According to DFT-r2SCAN, IrAl (CsCl prototype), Σ5 (310)[001] symmetric tilt GB, Sn on Ir site (optimal segregation site, A = 0.85 nm² per solute atom) has a shortest Sn-Ir distance from the solute of 2.52 Å, a shortest Sn-Al distance from the solute of 2.75 Å, a Bader charge of the Sn solute of 0.18 e and a Voronoi volume of the Sn solute of 16.7 Å³.